With r2SCAN+rVV10, we obtain for SrNiN (space group Cmcm, orthorhombic) a density of 4.89 g/cm³, a cohesive energy (E_coh) of 4.50 eV/atom and a total density of states (TDOS) at EF of 0.16 per eV per atom.
Calculations on NaSe (space group P-62m, hexagonal) with DFT-HSE06 yield a theoretical VBM–CBM gap of 0.87 eV.
With DFT-r2SCAN, we obtain for ScHfSi2 (space group Amm2, orthorhombic) a bulk elastic modulus of 132 GPa.
With r2SCAN+D4, we obtain for HgTaI2Br5 (space group P1, triclinic) a density of 5.18 g/cm³ and an energy relative to competing phases of 33 meV atom⁻¹.
With DFT-PBEsol, we obtain for LaVO3 (space group R-3c, rhombohedral) a largest atomic magnetic moment of 1.13 μB, a saturation magnetization of 0.00 T and an unsigned degree of spin polarisation at EF of 0.0 %. In the lab, LaVO3 (phase not stated) shows an ordered moment of 1.31 μB (for V, 4.2 K).
Calculations on LuInN2 (space group R-3m, rhombohedral) (gap: HSE06, wavelength: 589, thickness: 500) with r2SCAN with independent particles and HSE06's gap, where absorption reaches 1 per μm (remark: by direct transitions alone, 0.33 eV above the indirect gap) yield an absorption onset (α = 1 μm⁻¹) of 2.87 eV.
With DFT-PBE, we obtain for TeO3 (space group R-3) a density of 4.27 g/cm³, an energy relative to competing phases of -10 meV atom⁻¹ and a cohesive energy (E_coh) of 3.72 eV/atom. Measurements on TeO3 (R-3c) find a density of 5.08 g/cm³ (288 to 298 K).
With DFT-r2SCAN, we obtain for K2NiF4-type Ca2SiO4 a shear modulus G of 111.9 GPa and a Young's modulus E of 276 GPa. As measured, Ca2SiO4 (phase not stated) has a Young's modulus of 140 GPa.
Calculations on Gd6FeBi2 (space group P-62m, hexagonal) with DFT-r2SCAN yield a density of 8.99 g/cm³, an energy relative to competing phases of -14 meV atom⁻¹, a cohesive energy (E_coh) of 4.26 eV/atom and a total density of states (TDOS) at EF of 0.63 per eV per atom.
Calculations on ThMnPt4 (space group F-43m, cubic) with the learned potential PET-OMATPES, at its own relaxed structure and not DFT's yield a MLIP-relaxed volume of 18.29 Å^3/atom, a formation energy ΔEf with structures relaxed and evaluated by a machine-learned interatomic potential of -0.919 eV/atom and a ΔE_MLIP vs. competing phases (all phases MLIP-relaxed) of 98 meV atom⁻¹.
With r2SCAN+rVV10, we obtain for CaAlGeH (space group P3m1, trigonal) a V/N of 17.5 Å^3/atom.
Calculations on Mn4WN5 (space group P63/mmc) with DFT-r2SCAN yield a largest atomic magnetic moment of 3.66 μB, a saturation magnetization of 0.00 T, an unsigned degree of spin polarisation at EF of 0.0 % and a FM stabilisation energy against the most favourable competing order of -132 meV per magnetic atom.
With r2SCAN+rVV10, we obtain for CaBe2N2 (space group I4/mcm, tetragonal) a shear modulus G of 61 GPa and a Young's modulus E of 158 GPa.
Calculations on K2CaSi4 (space group R3m, rhombohedral) with DFT-r2SCAN yield a ΔEf of -0.16 eV/atom.
With DFT-r2SCAN, we obtain for Cs2SnI6 (space group Fm-3m, cubic) a theoretical Eg (direct) of 0.46 eV.
Calculations on Ba2La2Cu2ZnSiO10 (space group Fmm2, orthorhombic) with DFT-HSE06 yield a theoretical Eg (direct) of 3.41 eV.